Simulation summary

Compound & Symmetry & Case & Method & Result \\
\hline
thorium ruthenium silicide ThRu$_{3}$Si$_{2}$ & P6/mmm, #191 & (11$\bar{2}$1) slab & r²SCAN+rVV10 & WF 4.47 eV \\
scandium gallium oxide Sc$_{3}$Ga$_{5}$O$_{12}$ & Cm, #8 & neutral gallium vacancy defect & r²SCAN & change in total supercell magnetisation on introducing a vacancy 1 μB \\